Simulation summary

At the HSEsol level, cubic perovskite BaVO3 (remark: doubtful) shows a magnetization M of 0.2 μB/atom.

According to r2SCAN, SmCo2Ge2 (I4/mmm) (-2.4% biaxial strain in the (001) plane) (remark: doubtful: the cells may be in different spin or electronic states, so their differences needn't come from the stated change) has a magnetization M of 1.2 μB/atom.

According to PBE+D2, Ge2VSbTe5 (P3m1) has a magnetization M of 0.2 μB/atom.

According to PBE, Mn3IrN (P-4m2) (-2.4% uniaxial strain along [100], other dimensions held) has a magnetization M of 0.0 μB/atom.